formula & space group & case & theory & remark & isotropic ⁷³Ge hyperfine constant [MHz] & ⁷³Ge dipolar hyperfine constant T (A∥ = a_iso + 2T) [MHz] \\
\hline
α-quartz germanium dioxide & P3₁21 & Al substitutional on Ge paired with an Y substitutional on Ge, charge -1, spin 1/2, about C1 symmetry, nucleus: Ge with 4 O at 1.72 to 1.75 Å, 3.09 Å from the atom with the most spin & r²SCAN on HSE06 geometries & the isotropic part lacks core polarization & 0.54 & -0.09 \\
zinc-blende SiGe & F-43m & Pd substitutional on Si, an ordered alloy, charge -1, spin 1/2, about C1 symmetry, nucleus: Ge with 3 Si at 2.36 to 2.40 Å and 1 Pd at 2.39 Å, 2.39 Å from the atom with the most spin & HSE06 & not the lowest state that a search found; the ground state is unsure; sensitive to the k-mesh; rough, as it's sensitive to the k-mesh; the isotropic part lacks core polarization & -28.7 & -4.51 \\
w-aluminum nitride & - & B substitutional on Al paired with a Ge substitutional on Al, charge 0, spin 1/2, about C1 symmetry, nucleus: Ge with 4 N at 1.95 to 2.08 Å, part of the defect and with the most spin & DD-PBE0 on HSE06 geometries & this charge is never the stable one; the isotropic part lacks core polarization & -574 & -8.66 \\
diamond-cubic germanium & Fd-3m & interstitial Ti atom, at the measured lattice, charge +1, spin 3/2, about Td symmetry, nucleus: Ge with 4 Ge at 2.44 to 2.52 Å and 1 Ti at 2.88 Å, 2.88 Å from the atom with the most spin, mean of 6 alike & r²SCAN on HSE06 geometries & the isotropic part lacks core polarization & -1.04 & -1.56 \\
beta-Ga2O3 & C2/m & Be on Ga's site next to Ge on Ga's site, charge +1, spin 1/2, on the Ga site with 4 O at a mean 1.84 Å and the Ga site with 4 O at a mean 1.84 Å, about C1 symmetry, nucleus: Ge with 4 O at 1.76 to 1.78 Å, part of the defect, 3.35 Å from the atom with the most spin & PBEsol on HSE06 geometries & the isotropic part lacks core polarization & 0.48 & -0.04 \\
sapphire (alumina) & - & Ge substitutional on Al paired with a La substitutional on Al, charge +2, spin 1/2, about C1 symmetry, nucleus: Ge with 6 O at 1.87 to 1.94 Å, part of the defect, 5.34 Å from the atom with the most spin & r²SCAN on HSE06 geometries & the isotropic part lacks core polarization & 0.36 & -0.02 \\
baddeleyite (zirconia) & - & C substitutional on O paired with a Ge substitutional on Zr, charge +1, spin 1/2, on the O site with 4 Zr at a mean 2.21 Å, about C1 symmetry, nucleus: Ge with 3 O at 1.78 to 1.81 Å and 1 C at 1.90 Å, part of the defect, 1.9 Å from the atom with the most spin & r²SCAN on HSE06 geometries & this charge is never the stable one; the isotropic part lacks core polarization & 27.7 & -1.39 \\
diamond (carbon) & - & substitutional Ge atom paired with a substitutional S atom, charge -1, spin 1/2, about Cs symmetry, nucleus: Ge with 3 C at 1.77 to 1.78 Å and 1 S at 1.98 Å, part of the defect, 2.71 Å from the atom with the most spin & r²SCAN on HSE06 geometries & the isotropic part lacks core polarization & -15.7 & -0.35 \\
bixbyite yttrium oxide & - & Ge substitutional on Y paired with a Ge substitutional on Y, charge +1, spin 1/2, on the Y site with 6 O at a mean 2.28 Å and the Y site with 6 O at a mean 2.28 Å, about C1 symmetry, nucleus: Ge with 4 O at 1.77 to 1.81 Å, part of the defect, 3.89 Å from the atom with the most spin & HSE06 & this charge is never the stable one; the isotropic part lacks core polarization & -0.90 & -0.07 \\
4H-SiC & P63mc & F on C's site next to Ge on Si's site, 4H polytype, charge 0, spin 1/2, on the hexagonal site of Si and the quasi-cubic site of C, about C1 symmetry, nucleus: Ge with 3 C at 1.95 to 2.06 Å, part of the defect, 3.53 Å from the atom with the most spin & r²SCAN on HSE06 geometries & rough, as it's sensitive to the k-mesh; the isotropic part lacks core polarization & -3.66 & -0.32 \\